Calculated properties

Crystal; Symmetry; Case; Functional; Remark; Result
quartz (O2Si); P3_221; hafnium-on-silicon substitution next to a nitrogen-on-oxygen substitution, lowest-energy configuration for each charge state; HSE06 hybrid DFT; "the pair may not be bound; not checked against measurements"; "(+/0) donor level above the valence band 1.66 eV; dε(+1/0)/dP, referenced to the VBM 95 meV/GPa; pressure dependence of the (+1/0) level depth below EC, d(EC − ET)/dP 10 meV/GPa"
a C dangling bond (backed by three C) near the interface of SiO2 on diamond(111); -; 0.9 Å into the diamond from interface 2; TASK; "one site in one model; one charge is only metastable; the same calculation in HSE06 failed its lab check on Si and SiC"; transition level above valence band of diamond (+1/0) -0.61 eV
GaN; -; iron-on-gallium substitution next to the nitrogen self-interstitial, charge +1, spin 5/2, about C1 symmetry, nucleus: Ga with 4 N at 1.90 to 2.01 Å, 3.47 Å from the atom with the most spin; PBEsol on HSE06 geometries; "a state with opposed spins is lower; not HSE06's ground state"; "⁶⁹Ga quadrupolar coupling constant CQ 46.5 MHz; local spin population from Voronoi analysis 0.042 electrons"
MFM capacitor at V = 0 (film: Pca21 HfO2 (001), both electrodes: TiN (111) with Ti termination); -; 8 cation planes thick, rock-salt TiN strained to fit the film, abrupt single-domain model, polarization counted from cubic fluorite, polarized from bottom to top, with one O moved from the film's outermost layer into the electrode at the top interface, one per 79 Å², neutral cell; r2SCAN+rVV10; "not checked against measurements; an electrode reconstructed; the defect may be spread over several sites"; "distance from the removed atom's site to the nearest titanium after ionic relaxation 2.08 angstrom; distance from the removed atom's site to the nearest oxygen after ionic relaxation 1.90 angstrom; distance from the removed atom's site to the nearest nitrogen after ionic relaxation 1.78 angstrom; distance from the removed atom's site to the nearest hafnium after ionic relaxation 1.76 angstrom; relaxed d_min(O–Ti) for the moved O 2.11 angstrom; relaxed d_min(O–N) for the moved O 2.92 angstrom"
hydroxylated monoclinic HfO2(-111), with 2.3 terminal OH and 2.3 bridging OH per nm²; -; band of the symmetric C-H stretch of CH2 bonded to C and Ga (one mode per cell) at the reacting site after the step O-H* + GaEt3 → O-GaEt2* + C2H6, 1.3 nm² cell; DFT (PBEsol); "not checked against measurements; the product may have lower forms; rough, from few k-points"; sum of the two in-plane components of the infrared intensity per cell 28 km/mol
Si2H6 adsorbed on hydroxylated wurtzite ZnO(0001), with 5.6 bridging OH per nm²; -; coverage 0.92 per nm², intact; HSE06-D3//r2SCAN+rVV10; "not checked against measurements; the slab has an unscreened polarization field; at best metastable, as a reacted form is lower in r2SCAN+rVV10; a bond of the surface opens"; E_ads (negative for stable adsorption) -1.13 eV
hexagonal GeO2; -; aluminum-on-germanium substitution next to a fluorine-on-oxygen substitution, charge -1, spin 1/2, about C1 symmetry, nucleus: Ge with 3 O at 1.79 Å, with the most spin; HSE06 hybrid DFT; "this charge is never the stable one; the isotropic part lacks core polarization"; "⁷³Ge hyperfine principal value A1 (ordered by increasing magnitude) -844 MHz; germanium-73 hyperfine tensor eigenvalue with the middle absolute value -845 MHz; largest-magnitude principal value of the ⁷³Ge hyperfine tensor -896 MHz"
gas-phase dissociative electron attachment e⁻ + Sc(SiMe3)Cl2 → Sc(SiMe3)Cl⁻ + Cl; -; -; CCSD(T)//ωB97X-D3(BJ); "not checked against measurements; a ground state's spin is unsure"; thermodynamic threshold energy at 0 K 4.08 eV
the reaction Hf(NH)Br4* → Hf(NH)Br3* + Br* on Hf/N-terminated HfN(100); -; -; r2SCAN+rVV10//rev-vdW-DF2; the same calculation in rev-vdW-DF2 missed its lab check; transition-state energy relative to the adsorbed reactant 0.43 eV
β-Si3N4(0001) surface terminated with 6.0 NH2 and 6.0 NH per nm²; -; band of the N-H stretch of weakly hydrogen-bonded NH bonded to two Si (3 modes per cell) at the reacting site before the step N-H* + HfBr4 → N-HfBr3* + HBr, supercell cross-section 1.5 nm²; rev-vdW-DF2; not checked against measurements; out-of-plane IR intensity per cell 38 km/mol
amorphous In-Ga oxide (In:Ga = 3:1); -; O atom (bonded to 3 In and 1 Ga at 1.89 to 2.28 Å), defect-free, quenched sample 6; r2SCAN meta-GGA; "such values missed their lab check; a learned potential made the glass"; "¹⁷O quadrupolar coupling constant C_Q 1.59 MHz; electric-field-gradient (EFG) asymmetry η 0.29"
amorphous indium gallium oxide with an atomic In:Ga ratio of 1:1; -; O atom (bonded to 2 In and 1 Ga at 1.82 to 2.11 Å), non-defective cell, melt-quench realization 7; HSE06 on r2SCAN geometries; "such values missed their lab check; a learned potential made the glass"; ¹⁷O quadrupolar coupling constant C_Q 5.93 MHz
Rh; Fm-3m; Ti_Rh + N_i defect complex, supercell of 108 sites, pair distance 4.26 Å, 1 shared host neighbour, N with 6 neighbouring Rh; RPBE on rescaled r2SCAN geometries; "not checked against measurements; the interaction reaches far, so further shells and periodic images may matter"; binding energy (positive for attraction) 0.077 eV
amorphous In-Ga-Zn oxide (In:Ga:Zn = 3:2:1); -; "O atom (bonded to 1 In, 1 Ga and 1 Zn; 2.63 Å from the defect) at an O vacancy holding one H (charge +1; as H on metal; the missing O was bonded to 1 In and 2 Ga; nearest metals Ga at 1.7 Å, Ga at 2.1 Å, In at 2.5 Å, Ga at 3.0 Å and Zn at 3.6 Å)"; HSE06 on r2SCAN geometries; "such values missed their lab check; a learned potential made the glass"; ¹⁷O quadrupolar coupling constant C_Q 6.06 MHz
otherwise clean Ge(001)-2×1; -; reaction I* + H* → HI(g) (recombinative desorption) at the two atoms of one dimer (Ge-I and Sn-H), 2.56 nm² cell; r2SCAN+rVV10; -; "ZPE correction to the barrier -0.04 eV; ΔE_ZPE of the reaction, with the products at infinite separation -0.05 eV"
initially clean Cu(111) surface with O at a coverage of 1.5 × 10¹⁴ cm⁻²; -; recoil ejection of Cu from the surface, outward kick perpendicular to the surface on the Cu atom (9 Cu-Cu plus 1 Cu-O surface bonds, 1.09 Å below the top atom), 0.66 nm² supercell at 0 K, one trajectory after 6.243 eV recoil; r2SCAN molecular dynamics; -; "restoring force on Cu at 114.45 fs 1.70 eV/Å; restoring force on Cu at 156.45 fs 0.50 eV/Å"
SiBr3N(CH3)2(ads) → SiBr2N(CH3)2(ads) + Br(ads) on clean Si-terminated ZrSi2(021), axes c < a < b; -; -; RPBE//rev-vdW-DF2; not checked against measurements; reaction energy with each species adsorbed separately -1.22 eV
Ge; -; substitutional aluminum dopant next to a substitutional sulfur dopant, M_tot = 1 μ_B at q = 0, M_tot = 0 μ_B at q = -1; DD-r2SCAN; "it has rearranged away from the named sites; such values missed their lab check"; structural relaxation energy of the q = -1 state from the atomic positions of the q = 0 state 0.19 eV
near-interface Si dangling bond with three Si back-bonds at HfO2/Si(001); -; 0.6 Å into the Si from interface 1, the upper (001) face of Si against HfO2, total charge 0, reaction: Si-H + HF → Si-F + H2; r2SCAN meta-GGA; "one path at one site in one model; not checked against measurements"; "forward reaction barrier 1.22 eV; Ea,rev 1.64 eV; energy of reaction (final minus initial state) -0.42 eV"
the aqueous conversion of [Zn(CH2N5)2(OH)(H2O)]⁻ (distorted tetrahedral, singlet, ligand bound by 2 ring N) to [Zn(CH2N5)2(OH)(H2O)2]⁻ (trigonal bipyramidal, singlet, ligand bound by 2 ring N); -; "balanced by liquid water; ligand, in any protonation state: 5-aminotetrazolate"; PBE0-D3(BJ)/SMD//B3LYP-D4 with no outer waters; not checked against measurements; change in standard Gibbs free energy at 25 °C 12.0 kJ mol⁻¹
Mo3Si; Pm-3n; iron diffusion via vacancies, substitutional on the Mo site, paired with V_Mo; r2SCAN meta-GGA; -; "QTAIM (Bader) net atomic charge of Fe at the saddle point -0.06 e; μ(Fe) at the transition state 2.24 μB; transition-state relaxation volume -6.5 Å3; shortest Fe-Mo interatomic distance at the saddle point 2.42 angstrom; shortest Fe-Si interatomic distance at the saddle point 2.49 angstrom"
non-crystalline La2Si2O7; -; one N2 molecule, at one cell's bottleneck, in a ring of 4 La, 1 Si and 5 O atoms, centred 0.95 Å from the nearest atom of the undisturbed glass, closest contact N to O 2.40 Å, at the transition state; r2SCAN+rVV10; "a learned potential made the glass; bonds of the glass change; a lower path may be missing"; "harmonic vibrational frequency of the guest's highest mode with the glass atoms frozen 2370 cm-1; rigid-host harmonic frequency ω of guest mode 2 (in descending order of frequency) 350 cm-1; 3rd highest guest harmonic frequency in the frozen-host approximation 290 cm-1; 4th highest guest harmonic frequency in the frozen-host approximation 270 cm-1; 5th highest guest harmonic frequency in the frozen-host approximation 250 cm-1"
SiH3CH3 on EtCp-precovered (1.9 nm⁻²) Co/Si-terminated CoSi(100); -; cell cross-section 1.56 nm^2; rev-vdW-DF2; it may split as it lands; "Bader charge on the adsorbate (net) -0.07 e; adsorption-induced work function change 0.07 eV; largest harmonic frequency of the adsorbed species 3012 cm-1"
the reaction HCOOH* → HCO* + OH* on Mo(321) precovered with 9.0 CO per nm²; -; 1.11 nm² cell; harmonic transition-state theory on rev-vdW-DF2; "this method missed its lab check on clean surfaces' barriers; the surface itself rearranges; the layer has a lower arrangement that the search missed; the barrier may be too high, as the path starts above the reactants' lowest state; the layer rearranges into a higher form than its reference, and a lower one may exist; the search may have missed a lower arrangement of the layer"; "log10 of the forward rate constant in s⁻¹ at 200 °C 7.9; log10 of the forward rate constant in s⁻¹ at 300 °C 8.7; log10 of the forward rate constant in s⁻¹ at 400 °C 9.3"